Calculated properties

Compound	Case	Theory	Remark	Morse-corrected vibrational frequency [cm⁻¹]
OH-terminated amorphous SiO2 (4.1 OH nm⁻²)	band of the O-H stretch of hydrogen-bonded OH bonded to Si (the highest in wavenumber of 3 such; one mode per cell) at the reacting site before the step O-H* + O-SiMe2(NMe2)* → (O)2SiMe2* + HNMe2 (earlier: SiMe2(NMe2)2 binds at O-H and loses NMe2 as HNMe2), A_cell = 1.5 nm²	r²SCAN+rVV10	such values missed their lab check in r2SCAN+rVV10; one small patch, and a learned potential made the glass; rough for a hydrogen-bonded group	3467